Q: What does r2SCAN on HSE06 geometries give for Sb on N's site in wurtzite AlN (P63mc) (charge +1, spin 1/2, about C3v symmetry)?
A: The total spin-up minus spin-down population of the Al atoms is 0.18 electrons, the total spin-up minus spin-down population of the N atoms is 0.39 electrons and the total spin-up minus spin-down population of the Sb atoms is 0.43 electrons.

Task: estimate the DD-PBE0 on HSE06 geometries result for Ir on Al's site in α-Al2O3 (R-3c) (charge +1, spin 1/2, about C3 symmetry).
Answer: total spin-up minus spin-down population of the Al atoms 0.01 electrons, total spin-up minus spin-down population of the Ir atoms 0.74 electrons and total spin-up minus spin-down population of the O atoms 0.25 electrons